[Mg(C₅H₇O₂)(H₂O)₄]⁺(aq), octahedral, singlet, ligand bound by 2 carbonyl O; ligand, in any protonation state: acetylacetonate | B3LYP-D4/C-PCM with 12 explicit outer waters | mean bond length from Mg to the ligand's carbonyl O: 2.057 Å | mean bond length from Mg to water: 2.107 Å | number of hydrogen bonds donated to the outer waters: 8 | number of hydrogen bonds accepted from the outer waters: 5